DFT results

## Al2Sn (P6222, #180)
DFT (r2SCAN) results
E_form: 0.28 eV/atom

## SnLi2BaSe4 (P-421m, #113)
PET-OMat-S (machine-learned potential) results
E_form: -0.93 eV/atom

## δ1-molybdenum mononitride
BLYP results
E_form: -0.45 eV/atom
lab value: MoN (phase not stated): formation enthalpy = -70 kJ/mol

## ZnGeO2 (Cmc21)
DFT-PBEsol results
E_form: -1.19 eV/atom

## ordered Cd0.75Zn0.25Se (Pm, #6)
DFT-PBEsol results
E_form: -0.57 eV/atom

## ScNaSTe (R3m, #160), ordered, space group R3m, 50% unlike pairs
DFT-PBE results
E_form: -1.42 eV/atom

## MnAg2GeSe4 (I-42m, #121)
DFT-PBE results
remark: not the ground state; doubtful: it includes the strain energy of another functional's geometry
E_form: -0.14 eV/atom

## rocksalt zinc oxide (Fm-3m, #225)
r2SCAN+D3(BJ) results
E_form: -1.55 eV/atom
lab value: ZnO (hexagonal, P63mc): formation enthalpy = -350.5 kJ/mol (298 K)

## niobium carbide (P63mc, #186)
DFT (r2SCAN) results
remark: doubtful
E_form: -0.17 eV/atom
lab value: NbC (fcc, Fm-3m): formation enthalpy = -139.8 kJ/mol, or -0.7245 eV/atom (298 K)

## Sc4GeO8 (C2/m, #12)
DFT-PBE results
E_form: -3.02 eV/atom

## Ge2Sc2Te5 (Cm)
optB88-vdW results
E_form: -0.73 eV/atom

## AgIrRu2 (Pmm2, #25)
PET-OMAD-S (machine-learned potential) results
E_form: 0.41 eV/atom

## Pb5Si3C2 (Cm, #8)
DFT-PBE results
E_form: 0.46 eV/atom

## W3NbC2N2 (Pmm2, #25)
DFT (r2SCAN) results
E_form: -0.49 eV/atom

## ZnSnTe2 (P-6m2, #187)
PET-MAD-S 1.6 (machine-learned potential) results
remark: doubtful: it includes the strain energy of another functional's geometry
E_form: -0.27 eV/atom

## BaMnSn2 (I4/mmm)
PET-OMat-S (machine-learned potential) results
E_form: -0.21 eV/atom

## FeTiCaSrO6 (F-43m, #216)
DFT-PBEsol results
remark: doubtful: it includes the strain energy of another functional's geometry
E_form: -2.60 eV/atom

## InBPAs (R3m)
DFT (r2SCAN) results
E_form: -0.02 eV/atom

## ZrGeSiO6 (P2, #3)
rSCAN results
remark: doubtful: it includes the strain energy of another functional's geometry
E_form: -2.68 eV/atom

## lanthanum scandate (R-3c, #167)
MS2 results
E_form: -3.72 eV/atom

## InSi2TaO8 (I-4m2, #119)
DFT-PBEsol results
E_form: -2.61 eV/atom

## Bi2Pd2Ba (P4/mmm, #123)
LAK results
remark: doubtful: it includes the strain energy of another functional's geometry
E_form: -0.42 eV/atom

## CoPSe3 (R-3)
SevenNet-l3i5 (machine-learned potential) results
remark: doubtful: it includes the strain energy of another functional's geometry
E_form: -0.14 eV/atom

## In3N2Sb (I-4m2, #119)
DFT-PBE results
E_form: 0.25 eV/atom